Computed values

* Sn<sub>2</sub>GeSiO<sub>8</sub> (Cmmm, orthorhombic), (001) biaxial strain, ε = +3%: rigid-ion Morse (force field) energy relative to the unstrained structure 25.78 meV atom⁻¹, average of the two in-plane principal stresses (tension taken as positive) 12.58 GPa
* cinnabar-type HgSe, cell parameters taken from HgS: PBE+D4 m<sub>h</sub>* (harmonic average over directions) 0.583 m_0; vs experiment: unstrained HgSe (zinc blende, F-43m): hole mass = 0.78 m_e (single value)
* RhPtAl<sub>2</sub> (C2/m, monoclinic), cell parameters taken from RhCuAl<sub>2</sub>: PW91 DOS within ~0.2 eV of E<sub>F</sub> 0.548 states/eV per atom, mean magnitude of the group velocity on the Fermi surface 5.410 10⁵ m/s
* BaSrNI (R3m): GGA-PBE CBM effective mass 0.54 m_0
* zinc-blende GaP (F-43m, cubic), cell parameters taken from AlP: GW (G0W0@PBE) theoretical E<sub>g</sub> (direct) 2.411 eV; vs experiment: unstrained GaP (zincblende, F-43m): smallest direct gap = 2.78 eV (300 K, at zone centre)
* Pb<sub>2</sub>ZrTiO<sub>6</sub> (P4/mmm, tetragonal): HSE06 hybrid DFT theoretical bandgap energy 3.6 eV
* CoFe (Pm-3m): rSCAN magnetic moment 2.4 μB per atom; vs experiment: saturation moment per atom = 2.5 μB (0 K)
* GeSc<sub>2</sub>Se<sub>2</sub>Te<sub>2</sub> (Imm2, orthorhombic), -3.6% uniaxial deformation along [001]: RPBE m<sub>h</sub>* (harmonic average over directions) 0.269 m_0
* double perovskite Ba<sub>2</sub>ScNbO<sub>6</sub> (Fm-3m, cubic), (001) biaxial strain, ε = -1.6%: GGA-PBEsol cell volume per atom 13 Å³ per atom
* SiPd (P6<sub>3</sub>/mmc, hexagonal): SevenNet-l3i5 (machine-learned potential) C<sub>11</sub> 151.5 GPa, C<sub>12</sub> 156.0 GPa, C<sub>13</sub> 138.7 GPa, C<sub>33</sub> 227.3 GPa, C<sub>44</sub> 63.52 GPa
* ordered Ge<sub>0.5</sub>Si<sub>2.5</sub>N<sub>4</sub> (Pm, monoclinic): GGA-PBEsol theoretical bandgap energy 3.9 eV
* Ca<sub>2</sub>Co<sub>12</sub>As<sub>7</sub> (P-3, trigonal): GGA-PBE cell parameter a 9.417 Å, lattice constant c 3.696 Å
* Cu<sub>6</sub>SeS<sub>5</sub> (Cm, monoclinic): PET-OMat-S (machine-learned potential) cell volume per atom 17 Å³ per atom
* CdAl<sub>2</sub>O<sub>4</sub> (Fd-3m, cubic), cell parameters taken from ZnAl<sub>2</sub>O<sub>4</sub>: GGA-PBE average nearest-neighbor distance 1.918 Å, avg. NN distance at the Cd site (4 neighbors) 2.052 Å
* TiMo (Cmmm, orthorhombic), (001) biaxial strain, ε = -0.5%: GGA-PBE cell volume per atom 16 Å³ per atom
* Ga3PSb2 (Imm2), -2.4% biaxial strain in the (010) plane: r2SCAN meta-GGA cell volume per atom 25 Å³ per atom